Calculated properties

Li2ThAs2 (P-3m1, #164), Se_{As}, 1 in every 18 substituted
functional: DFT (r2SCAN)
remark: doubtful
ΔE_sub: -0.67 eV

L12 NbRu3, La_{Nb}, 1 in every 8 substituted
functional: DFT (PBEsol)
remark: doubtful
ΔE_sub: 2.13 eV

YNi2GeP (I4mm, #107), As_{Ge}, 1 in every 5 substituted
functional: r2SCAN+rVV10
ΔE_sub: -0.24 eV

HfW2MoSi8 (Fmmm, #69), Al_{Si} (next to 1 Mo, 5 Si and 4 W), 1 in every 16 substituted
functional: hybrid DFT (HSE06)
remark: doubtful: it includes the strain energy of another functional's geometry
ΔE_sub: 0.23 eV

CaNi5In (C2/m), Au substituting for Ni (6-fold site), 1 in 30
functional: DFT (r2SCAN)
ΔE_sub: -0.29 eV

V2CrMn (P4/mmm, #123), Zn_{Mn}, 1 in every 8 substituted
functional: r2SCAN+rVV10
ΔE_sub: 0.94 eV

Ga5AlAs2Sb4 (Pm, #6), Sn_{Al}, 1 in every 4 substituted
functional: mBEEF
remark: doubtful: it includes the strain energy of another functional's geometry
ΔE_sub: 1.10 eV

germanium monosulfide (R3m, #160), P_{S}, 1 in every 16 substituted
functional: AM05
remark: doubtful: it includes the strain energy of another functional's geometry
ΔE_sub: 0.69 eV

ZnAl2O4 spinel (Fd-3m), Co substituting for Zn, 1 in 4
functional: DFT (r2SCAN)
ΔE_sub: 1.21 eV

SbTe5 (P2/m, #10), P_{Sb}, 1 in every 4 substituted
functional: MS-B86bl
remark: doubtful: it includes the strain energy of another functional's geometry
ΔE_sub: 0.85 eV

MoAl5 (R-3c), Au substituting for Mo, 1 in 8
functional: rev-vdW-DF2
remark: doubtful: it includes the strain energy of another functional's geometry
ΔE_sub: 1.85 eV

GeSi5C5Sn (P3, #143), Al_{Si} (site 1 of 3), 1 in every 15 substituted
functional: DFT (r2SCAN)
ΔE_sub: 0.99 eV